{"formula": "ordered TiTaSe3.5Te0.5", "sg": "Pm", "case": "lattice fixed to that of Hf2Ta2Se7Te", "xc": "r2SCAN+D3(BJ)", "average nearest-neighbor distance ⟨dNN⟩ [Å]": 2.604, "mean distance between the titanium site and the 6 closest atoms [Å]": 2.616}
{"formula": "PbSn4CdSe6", "sg": "P2/m", "case": "lattice fixed to that of PbSn4ZnSe6", "xc": "r²SCAN", "average nearest-neighbor distance ⟨dNN⟩ [Å]": 2.900, "mean distance between the cadmium site and the 6 closest atoms [Å]": 2.908}
{"formula": "LaBaO2Br", "sg": "I4mm", "case": "lattice fixed to that of LaPbO2Br", "xc": "r²SCAN", "average nearest-neighbor distance ⟨dNN⟩ [Å]": 2.589, "mean distance between the barium site and the 4 closest atoms [Å]": 2.514}
{"formula": "L12 TaCo3", "sg": "Pm-3m", "case": "+0.75% [001]/[110] shear strain", "xc": "r²SCAN", "average nearest-neighbor distance ⟨dNN⟩ [Å]": 2.541, "shortest Ta–neighbor distance in the first coordination shell [Å]": 2.541, "longest Ta–X distance (X = first-shell neighbor) [Å]": 2.554}
{"formula": "Ag2Al2SeS3", "sg": "C2/m", "case": "on the lattice of In2Al2SeS3", "xc": "GGA-PBEsol", "average nearest-neighbor distance ⟨dNN⟩ [Å]": 2.312, "mean distance between the silver site and the 5 closest atoms [Å]": 2.780}
{"formula": "Sr2CaSe3", "sg": "Cmcm", "case": "+3.38% [001]/[010] shear strain", "xc": "HSE", "average nearest-neighbor distance ⟨dNN⟩ [Å]": 3.039, "shortest Se–neighbor distance in the first coordination shell [Å]": 3.006, "longest Se–X distance (X = first-shell neighbor) [Å]": 3.173}
{"formula": "TiNiSi-type TiPtGe", "case": "+1.5% [001]/[100] shear strain", "xc": "r²SCAN", "average nearest-neighbor distance ⟨dNN⟩ [Å]": 2.516, "shortest Ge–neighbor distance in the first coordination shell [Å]": 2.441, "longest Ge–X distance (X = first-shell neighbor) [Å]": 2.841}
{"formula": "BaCd2", "sg": "Cmmm", "case": "lattice fixed to that of BaAg2", "xc": "GGA-PBEsol", "average nearest-neighbor distance ⟨dNN⟩ [Å]": 3.009, "mean distance between the cadmium site and the 3 closest atoms [Å]": 2.770}
{"formula": "Y2Al3Si2", "sg": "C2/m", "case": "under biaxial strain of -3.6% in the (100) plane, other dimensions fixed", "xc": "r²SCAN", "average nearest-neighbor distance ⟨dNN⟩ [Å]": 2.584, "shortest Si–neighbor distance in the first coordination shell [Å]": 2.344, "longest Si–X distance (X = first-shell neighbor) [Å]": 2.950}
{"formula": "Hf3Co2Li3", "sg": "P-62m", "case": "on the lattice of Hf3Co2Cu3", "xc": "r²SCAN", "average nearest-neighbor distance ⟨dNN⟩ [Å]": 2.498, "mean distance between the lithium site and the 12 closest atoms [Å]": 2.847}
{"formula": "anti-NiAs-type NbN", "case": "+3.38% [0001]/[1-100] shear strain", "xc": "r²SCAN", "average nearest-neighbor distance ⟨dNN⟩ [Å]": 2.179, "shortest N–neighbor distance in the first coordination shell [Å]": 2.175, "longest N–X distance (X = first-shell neighbor) [Å]": 2.249}
{"formula": "RuCo2Ni", "sg": "Cm", "case": "+2.25% [100]/[010] shear strain", "xc": "GGA-PBEsol", "average nearest-neighbor distance ⟨dNN⟩ [Å]": 2.455, "shortest Ru–neighbor distance in the first coordination shell [Å]": 2.486, "longest Ru–X distance (X = first-shell neighbor) [Å]": 2.561}
{"formula": "Sc5GeTe4", "sg": "I4/m", "case": "+4.5% shear strain between [100] and [001]", "xc": "r²SCAN", "average nearest-neighbor distance ⟨dNN⟩ [Å]": 2.779, "shortest Sc–neighbor distance in the first coordination shell [Å]": 2.645, "longest Sc–X distance (X = first-shell neighbor) [Å]": 3.132}
{"formula": "CaCrO2", "sg": "P4/mmm", "case": "lattice fixed to that of CaCuO2", "xc": "r²SCAN", "average nearest-neighbor distance ⟨dNN⟩ [Å]": 2.064, "mean distance between the chromium site and the 4 closest atoms [Å]": 1.922}
{"formula": "H4CrO2Cl2", "sg": "C2/m", "case": "UUD spin structure", "xc": "GGA-PBEsol", "average nearest-neighbor distance ⟨dNN⟩ [Å]": 1.349}
{"formula": "NbIr", "sg": "P4/mmm", "case": "-2.4% biaxial strain in the (100) plane, other dimensions held", "xc": "r²SCAN", "average nearest-neighbor distance ⟨dNN⟩ [Å]": 2.752, "shortest Nb–neighbor distance in the first coordination shell [Å]": 2.752, "longest Nb–X distance (X = first-shell neighbor) [Å]": 2.861}
{"formula": "CuMn2Se4", "sg": "Fd-3m", "case": "uudd state", "xc": "GGA-PBEsol", "average nearest-neighbor distance ⟨dNN⟩ [Å]": 2.366}
{"formula": "Sr3Bi2Se6", "sg": "R-3m", "case": "+2.4% uniaxial strain along [1-100], other dimensions held", "xc": "r2SCAN+D3(BJ)", "average nearest-neighbor distance ⟨dNN⟩ [Å]": 3.017, "shortest Se–neighbor distance in the first coordination shell [Å]": 2.883, "longest Se–X distance (X = first-shell neighbor) [Å]": 3.163}
{"formula": "HfRhCoGa", "sg": "F-43m", "case": "+3.6% shear strain between [110] and [001]", "xc": "GGA-PBEsol", "average nearest-neighbor distance ⟨dNN⟩ [Å]": 2.597, "shortest Hf–neighbor distance in the first coordination shell [Å]": 2.617, "longest Hf–X distance (X = first-shell neighbor) [Å]": 2.686}
{"formula": "RbCeS2", "sg": "R-3m", "case": "+6.75% shear strain between [11-20] and [0001]", "xc": "GGA-PBEsol", "average nearest-neighbor distance ⟨dNN⟩ [Å]": 2.896, "shortest S–neighbor distance in the first coordination shell [Å]": 2.799, "longest S–X distance (X = first-shell neighbor) [Å]": 2.848}
{"formula": "TeSe3O", "sg": "P1", "case": "[010] axis strained by +4.5%, remaining dimensions unchanged", "xc": "GGA-PBEsol", "average nearest-neighbor distance ⟨dNN⟩ [Å]": 2.239, "shortest O–neighbor distance in the first coordination shell [Å]": 1.974, "longest O–X distance (X = first-shell neighbor) [Å]": 2.168}
{"formula": "HfTeHI", "sg": "R3m", "case": "+2.25% shear strain between [1-100] and [0001]", "xc": "HSE06+D3", "average nearest-neighbor distance ⟨dNN⟩ [Å]": 2.518, "shortest Hf–neighbor distance in the first coordination shell [Å]": 2.145, "longest Hf–X distance (X = first-shell neighbor) [Å]": 2.147}
{"formula": "In2CO", "sg": "R-3m", "case": "+1.6% biaxial strain in the (0001) plane, other dimensions held", "xc": "r²SCAN", "average nearest-neighbor distance ⟨dNN⟩ [Å]": 2.260, "shortest In–neighbor distance in the first coordination shell [Å]": 2.188, "longest In–X distance (X = first-shell neighbor) [Å]": 2.528}
{"formula": "Li4Nb4SO7", "sg": "Cm", "case": "under biaxial strain of +2.25% in the (001) plane, other dimensions fixed", "xc": "r²SCAN", "average nearest-neighbor distance ⟨dNN⟩ [Å]": 2.116, "shortest Nb–neighbor distance in the first coordination shell [Å]": 2.104, "longest Nb–X distance (X = first-shell neighbor) [Å]": 2.451}
{"formula": "Al3BNP3", "sg": "Cm", "case": "under biaxial strain of +2% in the (010) plane, other dimensions fixed", "xc": "r²SCAN", "average nearest-neighbor distance ⟨dNN⟩ [Å]": 2.010, "shortest B–neighbor distance in the first coordination shell [Å]": 1.637, "longest B–X distance (X = first-shell neighbor) [Å]": 1.637}
{"formula": "Co3Sn4", "sg": "R-3m", "case": "lattice fixed to that of Rh3Sn4", "xc": "GGA-PBEsol", "average nearest-neighbor distance ⟨dNN⟩ [Å]": 2.742, "mean distance between the cobalt site and the 8 closest atoms [Å]": 2.774}
{"formula": "CaPdO3", "sg": "P63mc", "case": "on the lattice of CaNiO3", "xc": "HSE", "average nearest-neighbor distance ⟨dNN⟩ [Å]": 2.027, "mean distance between the palladium site and the 6 closest atoms [Å]": 1.942}
{"formula": "Zr2TiCo3Cu6", "sg": "Fmmm", "case": "+1.6% biaxial strain in the (001) plane, other dimensions held", "xc": "r²SCAN", "average nearest-neighbor distance ⟨dNN⟩ [Å]": 2.468, "shortest Ti–neighbor distance in the first coordination shell [Å]": 2.412, "longest Ti–X distance (X = first-shell neighbor) [Å]": 2.733}
{"formula": "PbCd2S3", "sg": "C2/c", "case": "lattice fixed to that of PbCd2Se3", "xc": "r²SCAN", "average nearest-neighbor distance ⟨dNN⟩ [Å]": 2.796, "mean distance between the sulfur site and the 6 closest atoms [Å]": 2.932}
{"formula": "Al3Te2Se2", "sg": "C2/m", "case": "lattice fixed to that of Sc3Te2Se2", "xc": "r²SCAN", "average nearest-neighbor distance ⟨dNN⟩ [Å]": 2.623, "mean distance between the aluminum site and the 6 closest atoms [Å]": 2.790}
{"formula": "Zr2N2O", "sg": "C2/m", "case": "under biaxial strain of +3% in the (100) plane, other dimensions fixed", "xc": "r²SCAN", "average nearest-neighbor distance ⟨dNN⟩ [Å]": 2.174, "shortest O–neighbor distance in the first coordination shell [Å]": 2.239, "longest O–X distance (X = first-shell neighbor) [Å]": 2.471}
{"formula": "Ag2AlH5", "sg": "P4/mmm", "case": "lattice fixed to that of Na2AlH5", "xc": "r²SCAN", "average nearest-neighbor distance ⟨dNN⟩ [Å]": 1.942, "mean distance between the silver site and the 10 closest atoms [Å]": 2.564}